First-principles data

Calculations on the Zr-Zn pair (ZrAl–ZnAl) in AlN (aluminium nitride) (charge +1, spin 1/2, about Cs symmetry, nucleus: N with 4 Al at 1.89 to 1.90 Å, 2.92 Å from the atom with the most spin) with hybrid DFT (HSE06) yield a ¹⁴N principal hyperfine coupling constant (smallest in magnitude) of -0.01 MHz, a principal component of A(¹⁴N) with the second-largest magnitude of 0.02 MHz, a largest-magnitude principal value of the ¹⁴N hyperfine tensor of 7.89 MHz and a core polarisation term of the ¹⁴N isotropic HFCC of -2.51 MHz.
With hybrid DFT (HSE06), we obtain for S on N's site next to interstitial H in BN (F-43m) (charge +1, spin 1/2, about Cs symmetry, nucleus: N with 4 B at 1.52 to 1.58 Å, 3.92 Å from the atom with the most spin) (remark: this charge is never the stable one) a ¹⁴N principal hyperfine coupling constant (smallest in magnitude) of 7.58 MHz, a principal component of A(¹⁴N) with the second-largest magnitude of 7.59 MHz, a largest-magnitude principal value of the ¹⁴N hyperfine tensor of 9.63 MHz and a core polarisation term of the ¹⁴N isotropic HFCC of -0.46 MHz.
Calculations on the N-F pair (NO–FO) in zircon-type ZrSiO4 (charge -1, spin 1/2, about Cs symmetry, nucleus: N with 1 Si at 1.63 Å and 2 Zr at 2.06 to 2.15 Å, part of the defect, 4.63 Å from the atom with the most spin) with hybrid DFT (HSE06) (remark: this charge is never the stable one) yield a ¹⁴N principal hyperfine coupling constant (smallest in magnitude) of 0.06 MHz, a principal component of A(¹⁴N) with the second-largest magnitude of -0.08 MHz, a largest-magnitude principal value of the ¹⁴N hyperfine tensor of -0.08 MHz and a core polarisation term of the ¹⁴N isotropic HFCC of 0.02 MHz.
With hybrid DFT (HSE06), we obtain for F on N's site next to Zn on Ga's site in wurtzite GaN (P63mc) (charge 0, spin 1/2, about C1 symmetry, nucleus: N with 4 Ga at 1.94 to 1.96 Å, 1.96 Å from the atom with the most spin, the higher in isotropic coupling's size of 2 such) (remark: this charge is never the stable one) a ¹⁴N principal hyperfine coupling constant (smallest in magnitude) of 26.5 MHz, a principal component of A(¹⁴N) with the second-largest magnitude of 26.6 MHz, a largest-magnitude principal value of the ¹⁴N hyperfine tensor of 35.0 MHz and a core polarisation term of the ¹⁴N isotropic HFCC of -2.29 MHz.
With hybrid DFT (HSE06), we obtain for the Ti-C pair (TiSi–CSi) in β-trisilicon tetranitride (charge +1, spin 1/2, about C1 symmetry, nucleus: N with 2 Si at 1.72 Å and 1 Ti at 1.88 Å, 2.77 Å from the atom with the most spin) a ¹⁴N principal hyperfine coupling constant (smallest in magnitude) of 2.94 MHz, a principal component of A(¹⁴N) with the second-largest magnitude of 3.04 MHz, a largest-magnitude principal value of the ¹⁴N hyperfine tensor of 15.9 MHz and a core polarisation term of the ¹⁴N isotropic HFCC of -4.14 MHz.
With hybrid DFT (HSE06), we obtain for the N-B pair (NO–BSi) in sinoite (disilicon dinitride oxide) (charge +1, spin 1/2, about C1 symmetry, nucleus: N with 1 N at 1.53 Å and 1 Si at 1.75 Å, part of the defect and with the most spin) a ¹⁴N principal hyperfine coupling constant (smallest in magnitude) of -20.3 MHz, a principal component of A(¹⁴N) with the second-largest magnitude of -22.7 MHz, a largest-magnitude principal value of the ¹⁴N hyperfine tensor of 106 MHz and a core polarisation term of the ¹⁴N isotropic HFCC of -42.6 MHz.